[CHGNet 0.3.0 (machine-learned potential)] rhombohedral Pt₄CoCu₃O₈ (R3̄m): volume = 11.3 Å³ per atom
[EAM (force field)] hexagonal FeNi₇ (P6̄m2): min. optical phonon freq. at Γ (imag. as negative) = 126.0 cm-1
[HSE] VCr2GaO6 (R3) (remark: not the ground state): net magnetization = 0.80 μ_B/atom
[LDA] cubic carbon diselenide (Pa3̄), external pressure of 1.5 GPa: volume = 23.4 Å³ per atom
[GGA-PBEsol] Y2Ni2Si (Immm): electronic density of states near the Fermi level (within about 0.2 eV) = 0.733 states/eV per atom
[rSCAN] cubic ruthenium monosilicide (Fm3̄m) (remark: doubtful: it includes the strain energy of another functional's geometry): total-energy difference E − E_P4/nmm = 529.1 meV atom⁻¹
[r²SCAN] trigonal BaTiAs₂O₈ (P3̄), (0001) plane strained biaxially by +1.5%: computed bandgap = 3.19 eV
[PET-OMat-S (machine-learned potential)] Ti2CSn MAX phase (P63/mmc): volume = 15.1 Å³ per atom
[vdW-DF-C09] orthorhombic Ta₆V₂Pd (Immm), uniaxially strained by +0.5% along [010]: computed bandgap = 0.00 eV
[MACE-MPA-0 (machine-learned potential)] tetragonal In₃Ga₂P₅ (I4̄m2): min. optical phonon freq. at Γ (imag. as negative) = 57.97 cm-1
[HSE] tetragonal Hf₃FeRh₂ (P4/mmm), (001) plane strained biaxially by +2.4%: computed bandgap = 0.00 eV
[GGA-PBEsol] Nb2RuPt3Si4 (P-4m2), at 15 GPa: reflectivity at 589 nm = 53.13 %, RI at 589 nm = 3.964, extinction coefficient at 589 nm = 3.031, RI at 193 nm = 1.974, extinction coefficient at 193 nm = 2.165
[HSE] tetragonal CuHf₂Sb₃ (P4̄m2) (remark: doubtful: it includes the strain energy of another functional's geometry): formation energy from the elements = -0.45 eV atom⁻¹
[mBJ] trigonal SnSb₂O₆ (P3̄1m): electron band mass = 0.41 m_e
[GGA-PBEsol] tetragonal Ti₃Ru₂Al (P4/mmm): formation energy from the elements = -0.60 eV atom⁻¹
[HSE] rhombohedral CdSc₂SnO₆ (R3), uniaxially strained by +1% along [0001]: optical absorption threshold at 10 per micron = 5.277 eV, reflectivity at 589 nm = 11.21 %, RI at 589 nm = 2.007, extinction coefficient at 589 nm = 0.000, RI at 193 nm = 2.633, extinction coefficient at 193 nm = 0.536